Compound  Space group  Theory  Calculated energy band gap [eV]
MgZn2S3  Cmc21  HSE06  3.79